Computed values

Task: estimate the HSE06-D3(BJ)//r²SCAN+rVV10 result for the reaction Si-H* + HfCp(NMe2)3 → Si-NMe2* + HfH(C5H5)(NMe2)2 (HfCp(NMe2)3 = (cyclopentadienyl)tris(dimethylamido)hafnium) on (0001) face of beta-Si3N4 carrying 6.0 silicon-hydrogen bonds and 6.0 NH groups per square nanometre (1.50 nm² cell) (remark: r2SCAN+rVV10 missed its lab check on barriers).
Answer: activation barrier (from the adsorbed state) 1.63 eV and transition-state energy (relative to the separated reactants) 0.72 eV

Q: What does optB88-vdW//r²SCAN+rVV10 give for the reaction RuCp2 → C10H9Ru* + H* (by C-H scission, and then H2O leaves to the gas, taking the surface's OH with it; RuCp2 = bis(cyclopentadienyl)ruthenium) on amorphous MoO3 with 4.1 OH per nm² (a model of molybdenum's native oxide) (1.46 nm² cell) (remark: r2SCAN+rVV10 missed its lab check on barriers; a lower path may exist; a spin crossing wasn't calculated; a structure isn't fully relaxed; an electron probably moves on adsorption; from a constrained structure, not a true saddle; its electronic state is in doubt; one patch of a glass that a learned potential made; the adsorbed molecule is an ion; the path was followed in a higher electronic state)?
A: The activation barrier (from the adsorbed state) is 1.43 eV.